DFT results

Compound, Symmetry, System, Functional, Work function Φ [eV]
tetragonal ZrCo2Si2(103), "I4/mmm, #139", spin polarization neglected, r2SCAN, 4.50
tetragonal Ru4Be3Si(111), "P4/mmm, #123", -, r2SCAN, 4.51
monoclinic NbW9(103), "P2/m, #10", -, r2SCAN, 4.78
trigonal NiTi2Te6(0001), "P-3m1, #164", spin polarization neglected, r2SCAN, 4.91
tetragonal Ta3P(100), "I-4, #82", -, r2SCAN, 3.76
tetragonal Zr3Re3OsBe2(116), "P4_322, #95", -, r2SCAN, 4.13
rhombohedral Ta3CoB5(10-12), "R32, #155", spin polarization neglected, r2SCAN, 4.47
tetragonal Er2RuIr(114), "P4/mmm, #123", -, r2SCAN, 3.35
tetragonal Ti4Ga2N(110), "P4/mmm, #123", -, r2SCAN, 3.92
orthorhombic PaNi2OsBe2(201), "Cmmm, #65", spin polarization neglected, r2SCAN, 4.11
cubic Sc3MgN(110), "Pm-3m, #221", -, r2SCAN, 3.55